First-principles data

Calculations on Sc2CF2 (R-3m) with r2SCAN+rVV10 yield a decomposition energy (negative if stable) of 21 meV atom⁻¹.
Calculations on Na3Fe2S4 (I222) with r2SCAN meta-GGA yield a calculated smallest direct band-gap energy Eg,dir of 1.46 eV.
With r2SCAN+U, we obtain for K4Ni3F12 (I41/amd) a largest atom-resolved magnetic moment of 1.70 μB, a net magnetization of 0.00 T and an E(lowest non-FM order) − E(FM) of -51 meV per magnetic atom.
With r2SCAN meta-GGA, we obtain for GdMg3Hg4 (Im-3m) a largest atom-resolved magnetic moment of 7.29 μB, a net magnetization of 0.50 T, an absolute value of the spin polarization at EF of 17 % and an E(lowest non-FM order) − E(FM) of 26 meV per magnetic atom.
With vdW-DF-cx, we obtain for ThTe3 (P21/m) a magnetic moment of 0.00 Bohr magnetons per atom.
With HSE06 hybrid DFT, we obtain for alpha-BiB3O6 (C2) a calculated smallest direct band-gap energy Eg,dir of 5.81 eV, a crystal density of 4.73 g/cm^3 and a decomposition energy (negative if stable) of -7 meV atom⁻¹. Experiment gives BiB3O6 (C2) a density of 4.9 g/cm³.
Calculations on YZr4Pb3Se (Cmcm) with r2SCAN meta-GGA yield a ΔEf of -0.76 eV atom⁻¹.
Calculations on TiMnP (Pnma) with DFT (PBE) yield a ΔEf of -1.03 eV atom⁻¹.
Calculations on Fe2RhAu2 (I4/mmm) with r2SCAN meta-GGA yield a crystal density of 13.54 g/cm^3, a decomposition energy (negative if stable) of 105 meV atom⁻¹, a crystal binding energy relative to isolated atoms of 4.33 eV atom⁻¹ and an electronic density of states at the Fermi level N(EF) of 0.68 per eV per atom.
With r2SCAN+U+rVV10, we obtain for CoMo(OH)6 (P21) a calculated smallest direct band-gap energy Eg,dir of 1.95 eV.
With DFT (PBE), we obtain for La2O2Te (P-3m1) a magnetic moment of 0.00 Bohr magnetons per atom.
With DFT (PBEsol), we obtain for MgTi2TaN5 (Cm) a crystal density of 6.29 g/cm^3.
With HSE06, on the structure from r2SCAN+rVV10, we obtain for ZnBe2MoN4 (I-4) a high-frequency dielectric constant (HSE06) of 6.48.
With r2SCAN meta-GGA, we obtain for Ti4CrBeTe2 (I4/mcm) a ΔEf of -0.35 eV atom⁻¹.
Calculations on Li2Rh3 (Pnma) with r2SCAN+rVV10 (remark: the magnetic order is undecided) yield a largest atom-resolved magnetic moment of 0.82 μB, a net magnetization of 0.31 T, an absolute value of the spin polarization at EF of 22 % and an E(lowest non-FM order) − E(FM) of 3 meV per magnetic atom.
Calculations on CsHg4Cl5 (P4/nmm) with r2SCAN+rVV10 yield a magnetic moment of 0.00 Bohr magnetons per atom.